{"compound": "amorphous Si3N4 with 4.3 NH2 and 4.3 NH per nm²", "system": "reaction [C5H7O2]* + Mo(MeCp)(CO)2(NO) → [C5H7O2]Mo(MeCp)(CO)(NO)* + CO (Mo(MeCp)(CO)2(NO) = dicarbonyl(methylcyclopentadienyl)(nitrosyl)molybdenum) at a full inhibitor layer of acetylacetone (enol) (bound by Hacac + NH2* → C5H7O2* + NH3; 3.4 per nm²), less one molecule per cell,, 1.16 nm² cell", "method": "r2SCAN+rVV10", "remark": "an unconfirmed saddle; one patch of a glass that a learned potential made; the slab has a lower form", "reacting Mo-O distance at the transition state [Å]": 2.10, "reacting Mo-C distance at the transition state [Å]": 2.21}
{"compound": "amorphous Al2O3 with 7.2 OH per nm²", "system": "reaction [C5H7O2]* + Mo(MeCp)(CO)2(NO) → [C5H7O2]Mo(MeCp)(CO)(NO)* + CO (Mo(MeCp)(CO)2(NO) = dicarbonyl(methylcyclopentadienyl)(nitrosyl)molybdenum) at a full inhibitor layer of acetylacetone (enol) (bound by Hacac + OH* → C5H7O2* + H2O; 3.6 per nm²), 1.11 nm² cell", "method": "r2SCAN+rVV10", "remark": "an unconfirmed saddle; one patch of a glass that a learned potential made; the slab has a lower form", "reacting Mo-O distance at the transition state [Å]": 2.40, "reacting Mo-C distance at the transition state [Å]": 2.45}
{"compound": "OH-terminated amorphous SiO₂ (4.1 OH nm⁻²)", "system": "reaction [C2H3O2]* + MoF6 → F* + [C2H3O2]MoF5 at a full inhibitor layer of acetic acid (bound by AcOH + OH* → C2H3O2* + H2O; 3.4 per nm²), simulation cell cross-section 1.45 nm²", "method": "r2SCAN+rVV10", "remark": "an unconfirmed saddle; one patch of a glass that a learned potential made; the slab has a lower form", "reacting Mo-O distance at the transition state [Å]": 2.08, "reacting F-Si distance at the transition state [Å]": 1.73, "reacting Mo-F distance at the transition state [Å]": 2.18, "reacting O-Si distance at the transition state [Å]": 2.10}
{"compound": "OH-terminated amorphous Ta₂O₅ (4.7 OH nm⁻²)", "system": "reaction MoCl5 → MoCl4* + Cl* at a full inhibitor layer of acetic acid (bound by AcOH + OH* → C2H3O2* + H2O; 3.9 per nm²), less one molecule per cell,, simulation cell cross-section 1.27 nm²", "method": "r2SCAN+rVV10", "remark": "one patch of a glass that a learned potential made; the slab has a lower form", "reacting Mo-O distance at the transition state [Å]": 2.64, "reacting Cl-Ta distance at the transition state [Å]": 2.79, "reacting Mo-Cl distance at the transition state [Å]": 2.38, "reacting O-Ta distance at the transition state [Å]": 2.09}
{"compound": "pristine Mo(110)", "system": "reaction [C4H7O]* + Mo(CO)6 → [C4H7O]Mo(CO)5* + CO at a full inhibitor layer of butanal (bound by butanal → C4H7O* + ½ H2; 5.9 per nm²), less one molecule per cell,, simulation cell cross-section 1.54 nm²", "method": "r2SCAN+rVV10", "remark": "an unconfirmed saddle", "reacting Mo-O distance at the transition state [Å]": 2.87, "reacting Mo-C distance at the transition state [Å]": 3.17}
{"compound": "pristine Ru(0001)", "system": "reaction [C2H3O2]* + MoCl5 → Cl* + [C2H3O2]MoCl4* at a full inhibitor layer of acetic acid (bound by AcOH → C2H3O2* + ½ H2; 7.6 per nm²), simulation cell cross-section 1.57 nm²", "method": "r2SCAN+rVV10", "reacting Mo-O distance at the transition state [Å]": 4.24, "reacting Mo-Cl distance at the transition state [Å]": 2.90, "reacting Cl-Ru distance at the transition state [Å]": 3.97, "reacting O-Ru distance at the transition state [Å]": 2.06}
{"compound": "pristine W(110)", "system": "reaction MoO2Cl2 → MoOCl2* + O* at a full inhibitor layer of butylphosphonic acid (bound by BuPO3H2 → PC4H10O3* + ½ H2; 5.4 per nm²), simulation cell cross-section 1.48 nm²", "method": "r2SCAN+rVV10", "remark": "other bonds change too; the inhibitors move aside, over an unknown barrier", "reacting Mo-O distance at the transition state [Å]": 2.34, "reacting Mo-W distance at the transition state [Å]": 2.92, "reacting O-W distance at the transition state [Å]": 1.98}
{"compound": "OH-terminated amorphous HfO₂ (6.7 OH nm⁻²)", "system": "reaction MoCl5 → MoCl4* + Cl* at a full inhibitor layer of acetic acid (bound by AcOH + OH* → C2H3O2* + H2O; 6.7 per nm²), less one molecule per cell,, simulation cell cross-section 1.19 nm²", "method": "r2SCAN+rVV10", "remark": "an unconfirmed saddle; one patch of a glass that a learned potential made", "reacting Mo-O distance at the transition state [Å]": 2.69, "reacting Cl-Hf distance at the transition state [Å]": 3.52, "reacting Mo-Cl distance at the transition state [Å]": 2.43, "reacting O-Hf distance at the transition state [Å]": 1.91}
{"compound": "bare TiN(100) slab", "system": "reaction [C2H3O2]* + Mo(cht)(CO)3 → [C2H3O2]Mo(cht)(CO)2* + CO (Mo(cht)(CO)3 = tricarbonyl(cycloheptatriene)molybdenum) at a full inhibitor layer of acetic acid (bound by AcOH → C2H3O2* + ½ H2; 5.6 per nm²), less one molecule per cell,, simulation cell cross-section 1.78 nm²", "method": "r2SCAN+rVV10", "remark": "a spectator ligand has slipped on or left its metal; an unconfirmed saddle", "reacting Mo-O distance at the transition state [Å]": 2.24, "reacting Mo-C distance at the transition state [Å]": 3.52}